Computed values

- Hf5C3N2 (space group C2/m): PBEsol density of states within about 0.4 eV of the Fermi level 0.229 states/eV per atom
- ordered Mg0.5Zn0.5O (space group Cm), neutral V_Mg (site 3 of 4), 32-atom cell, from the pure elements: SevenNet-l3i5 (machine-learned potential) defect formation energy 7.85 eV
- Hf2Zr2N3 (space group R3m): PBE (remark: doubtful) density of states within about 0.4 eV of the Fermi level 0.445 states/eV per atom
- SbAs3 (space group R3m): PW91 volume 24.5 Å³ per atom
- TaSiC2 (space group P3m1), neutral V_C (next to 3 Si and 1 Ta), 36-atom cell, from the pure elements: r2SCAN defect formation energy 2.06 eV
- beta-Si3N4 (space group P63/m), (0001) surface, 7.3 Å film: PBEsol surface energy 2.91 J/m² [lab value: Si3N4 (phase not stated): mean surface energy = 1.8 J/m² (clean powder)]
- Al3PAs2 (space group I-4m2): r2SCAN calculated band gap 1.77 eV
- Al2CS (space group R-3m), (11-20) surface, 9.6 Å film: PBE calculated smallest direct gap 0.461 eV
- NaLiGa2Te4 (space group I-4), (100) surface, 16.9 Å film: HSE06@PBE calculated band gap 2.27 eV
- β-InSe (space group P63/mmc), Sb substituting for Se, 1 in 16: r2SCAN+D4 (remark: doubtful: it includes the strain energy of another functional's geometry) substitution energy 2.15 eV
- ordered GaP0.5As0.5 (space group Pmn21): MACE-MPA-0 (machine-learned potential) volume 22.2 Å³ per atom
- SnGe3 (space group P-4m2): PET-MAD-S 1.6 (machine-learned potential) volume 26.0 Å³ per atom